DFT results

Hf0.5Zr0.5O2 (polar orthorhombic Pca2₁) doped with Y on 6.25% of the cation sublattice and charge-balanced by vacancies on 1.56% of O sites (clamped to the polar phase's (111) plane at +2% biaxial strain, in its own lowest orientation, one quasi-random Hf15Zr15Y2O63 cell) was studied in r²SCAN+rVV10, where its average AIM (Bader) charge of Y equals 2.25 e, its average AIM (Bader) charge of Hf equals 2.73 e, its average AIM (Bader) charge of Zr equals 2.69 e and its average AIM (Bader) charge of O equals -1.36 e.
Within r²SCAN+rVV10, HfO2 (polar orthorhombic Pca2₁) doped with Y on 6.25% of the cation sublattice and charge-balanced by vacancies on 1.56% of O sites ((111) film at -1% biaxial strain, one quasi-random Hf30Y2O63 cell) is found to have an average AIM (Bader) charge of Y of 2.23 e, an average AIM (Bader) charge of Hf of 2.72 e and an average AIM (Bader) charge of O of -1.37 e.
Within r²SCAN+rVV10, antipolar orthorhombic (Pbca) ZrO2 with Y on 6.25% of the cation sites and compensating vacancies on 1.56% of the O sites (clamped to the polar phase's (111) plane at 0% biaxial strain, in its own lowest orientation, one quasi-random Zr30Y2O63 cell) is found to have an average AIM (Bader) charge of Y of 2.24 e, an average AIM (Bader) charge of Zr of 2.69 e and an average AIM (Bader) charge of O of -1.35 e.
Within r²SCAN+rVV10, antipolar orthorhombic (Pbca) Hf0.5Zr0.5O2 with Y on 6.25% of the cation sites, Ti on 3.12% of the cation sites and compensating vacancies on 1.56% of the O sites (stress-free, one quasi-random Zr15Hf14Y2TiO63 cell) is found to have an average AIM (Bader) charge of Y of 2.25 e, an average AIM (Bader) charge of Hf of 2.72 e, an average AIM (Bader) charge of Zr of 2.69 e, an average AIM (Bader) charge of Ti of 2.35 e and an average AIM (Bader) charge of O of -1.35 e.
Within r²SCAN+rVV10, orthorhombic antipolar Hf0.5Zr0.5O2 (space group No. 61, Pbca) containing yttrium on 6.25% of its cation sites and charge-balancing oxygen vacancies on 1.56% of its O sites (stress-free, one quasi-random Hf15Zr15Y2O63 cell) is found to have an average AIM (Bader) charge of Y of 2.23 e, an average AIM (Bader) charge of Hf of 2.73 e, an average AIM (Bader) charge of Zr of 2.69 e and an average AIM (Bader) charge of O of -1.36 e.
Within r²SCAN+rVV10, tetragonal (P42/nmc) ZrO2:Y,F with Y at a cation-site fraction of 6.25% and F at an anion-site fraction of 3.12% (stress-free, one quasi-random Zr30Y2O62F2 cell) is found to have an average AIM (Bader) charge of Y of 2.27 e, an average AIM (Bader) charge of Zr of 2.70 e, an average AIM (Bader) charge of O of -1.35 e and an average AIM (Bader) charge of F of -0.82 e.
Within r²SCAN+rVV10, monoclinic (P21/c) ZrO2 with Y on 12.5% of the cation sites and compensating vacancies on 3.12% of the O sites, with the dopants filling adjacent cation planes in turn, normal to the polar phase's b axis (stress-free, Zr28Y4O62 cell) is found to have an average AIM (Bader) charge of Y of 2.22 e, an average AIM (Bader) charge of Zr of 2.68 e and an average AIM (Bader) charge of O of -1.35 e.
Within r²SCAN+rVV10, tetragonal (P42/nmc) HfO2 with Y on 12.5% of the cation sites and compensating vacancies on 3.12% of the O sites, with the dopants filling adjacent cation planes in turn, normal to the polar phase's a axis (stress-free, Hf28Y4O62 cell) (remark: the tetragonal cell is distorted, and is tetragonal only on average) is found to have an average AIM (Bader) charge of Y of 2.26 e, an average AIM (Bader) charge of Hf of 2.73 e and an average AIM (Bader) charge of O of -1.38 e.